First-principles data

- otherwise H-covered Si(001)-2×1, reaction Si(SiH3)4(g) → Si(SiH3)3* + SiH3* (dissociative adsorption) at the two atoms of one dimer (bare Si and bare Si), 2.36 nm² cell: r2SCAN+rVV10 length of the new Si-Si bond in the product (shorter of two) 2.33 Å, length of the new Si-Si bond in the product (longer of two) 2.37 Å